Calculated properties

r2SCAN+D3(BJ) gives a two-dimensional (2D) nanosheet of ordered InSe0.5S0.5 [No. 8] (N = 3 layers) (remark: doubtful) an electron affinity of 3.77 eV. hybrid DFT (HSE06) gives a sheet of BiIn2SbTe6 [Cm] (1 layer) (remark: doubtful: the step to a band edge, which was taken from another method's bands, may not hold here) an electron affinity of 5.06 eV.